Calculated properties

r2SCAN+rVV10 gives monoclinic Pd2TeSe3 (C2/m) a DOS at EF of 0.40 per eV per atom.
r2SCAN+U predicts that Ca3Mg2Fe(CO3)6 (P-1) has an average Bader volume per Ca atom of 11.9 Å^3, an average Bader volume per Mg atom of 4.7 Å^3, an average Bader volume per Fe atom of 9.6 Å^3, an average Bader volume per C atom of 3.0 Å^3 and an average Bader volume per O atom of 13.9 Å^3.
r2SCAN meta-GGA gives Ag2CuAlO4 (P2/m) an electron effective mass m* along a direction tilted 5° from the reciprocal axis a* of 0.59 m_e, a me* along b of 1.4 m_e and an electron effective mass at 5° from the c axis of 3.5 m_e.
r2SCAN meta-GGA gives rhombohedral Ga2V5C3 (R-3m) a main component Vzz of the EFG tensor at Ga of -12.7 ×10²¹ V/m², a ηQ(Ga) of 0.00, a magnitude of the Ga quadrupole coupling constant of 52.4 MHz and a Ga NQR frequency ν_NQR (highest line) of 26.2 MHz.
r2SCAN meta-GGA predicts that tetragonal Pd7W (I4/mmm) has a tungsten 5d occupation number per atom of 4.6, a mean energy of the filled tungsten 5d states measured from the Fermi level of -3.69 eV, a palladium 4d occupation number per atom of 9.2 and a mean energy of the filled palladium 4d states measured from the Fermi level of -3.10 eV.
r2SCAN meta-GGA predicts that MgRhCu (Imma) has an Im ε_inter at ħω = 3 eV of 11 and an Im ε_inter at ħω = 5 eV of 5.2.
r2SCAN meta-GGA predicts that cubic CoMn (Pm-3m) has a Mn–Co nearest-neighbor distance of 2.46 Å.
r2SCAN+rVV10 predicts that tetragonal Bi3GdO4Br4 (P4mm) has a me* (∥ ab) of 0.26 m_e and a c-axis electron effective mass of 32 m_e.
HSE06 hybrid DFT predicts that cubic perovskite AgNiF3 (Pm-3m) has a maximum absolute site-projected moment within Ni spheres of 1.74 μ_B.
r2SCAN+U gives tetragonal Cr2PrLaO8 (I-4m2) (remark: 4f levels left out) a computed electronic band gap of 0.46 eV.
HSE06 hybrid DFT gives triclinic C30H40Br2O2S2 (P-1) a computed electronic band gap of 3.98 eV.
HSE06 hybrid DFT predicts that CsAgMnSe2 (I-4m2) has a computed minimum direct energy gap of 2.49 eV.
r2SCAN+U predicts that cubic FeNi2O4 (Fd-3m) has a computed full band gap of the gapped spin channel of 3.84 eV.
r2SCAN meta-GGA predicts that Ca2Ag5F12 (P-1) has a silver 4d occupation number per atom of 9.6, an occupied Ag 4d band center relative to the valence band maximum of -2.24 eV, a fluorine 2p occupation number per atom of 5.7 and an occupied F 2p band center relative to the valence band maximum of -3.67 eV.
r2SCAN meta-GGA gives Ba2PdPt3In4 (P-4m2) an indium 5s occupation number per atom of 1.4, a mean energy of the filled indium 5s states measured from the Fermi level of -5.59 eV, an indium 5p occupation number per atom of 2.1 and a mean energy of the filled indium 5p states measured from the Fermi level of -2.85 eV.
r2SCAN meta-GGA predicts that ZnScCrS4 (Imma) has an antiferromagnetic-to-paramagnetic transition temperature of 53 K, a mean-field transition temperature TMF of 89 K, a paramagnetic Curie temperature θp of 19 K, a bandwidth of the spin-wave dispersion of 29 meV, a maximum spin-wave velocity of 4.7 km/s and a min. magnon speed of 2.4 km/s.